Calculated properties

| crystal | space group | functional | result | measured |
|---|---|---|---|---|
| cubic PRhSe | P2<sub>1</sub>3, No. 198 | r2SCAN meta-GGA | ε<sub>∞</sub> 17.46; wavenumber of the lowest optical phonon at the Γ point 146 cm^-1; highest Γ-point phonon frequency including LO–TO splitting 408 cm^-1 | - |
| rhombohedral Ba<sub>2</sub>NbO<sub>6</sub>Tl | R-3, No. 148 | HSE06 hybrid DFT | ε<sub>∞</sub> 4.70; wavenumber of the lowest optical phonon at the Γ point -18 cm^-1; highest Γ-point phonon frequency including LO–TO splitting 792 cm^-1 | - |
| monoclinic I<sub>4</sub>La<sub>4</sub>O<sub>4</sub>Te<sub>3</sub> | P2, No. 3 | r2SCAN meta-GGA | ε<sub>∞</sub> 5.11 | - |
| rhombohedral HfSSe | R-3m, No. 166 | r2SCAN meta-GGA | ε<sub>∞</sub> 7.75; wavenumber of the lowest optical phonon at the Γ point 10 cm^-1; highest Γ-point phonon frequency including LO–TO splitting 313 cm^-1 | HfSSe (CdI2 type, P-3m1): electronic permittivity 9.8 (in the basal plane, 298 K, infrared reflectance) |
| CaMg4ZnP4 | P3m1 | r2SCAN meta-GGA | ε<sub>∞</sub> 8.03 | - |
| monoclinic (H<sub>3</sub>O)Cl·H<sub>2</sub>O | Pm, No. 6 | r2SCAN meta-GGA | ε<sub>∞</sub> 2.30 | - |
| tetragonal AcBi<sub>2</sub>ClO<sub>4</sub> | P4/mmm, No. 123 | r2SCAN meta-GGA | ε<sub>∞</sub> 5.20 | - |
| monoclinic potassium azide | C2/m, No. 12 | r2SCAN meta-GGA | ε<sub>∞</sub> 2.42; wavenumber of the lowest optical phonon at the Γ point 119 cm^-1; highest Γ-point phonon frequency including LO–TO splitting 2231 cm^-1 | KN3 (I4/mcm): electronic permittivity 2.3 |
| PbCO3 | R3m | r2SCAN meta-GGA | ε<sub>∞</sub> 4.08 | - |
| monoclinic Cl<sub>3</sub>CrK | C2/c, No. 15 | PBEsol+U | ε<sub>∞</sub> 4.32; wavenumber of the lowest optical phonon at the Γ point -30 cm^-1; highest Γ-point phonon frequency including LO–TO splitting 335 cm^-1 | - |
| dolomite calcium magnesium carbonate | - | HSE06 hybrid DFT | ε<sub>∞</sub> 2.57; wavenumber of the lowest optical phonon at the Γ point 159 cm^-1; highest Γ-point phonon frequency including LO–TO splitting 1627 cm^-1 | - |
| tetragonal AcNaO<sub>2</sub> | I4<sub>1</sub>/amd, No. 141 | r2SCAN meta-GGA | ε<sub>∞</sub> 3.49; wavenumber of the lowest optical phonon at the Γ point 73 cm^-1; highest Γ-point phonon frequency including LO–TO splitting 534 cm^-1 | - |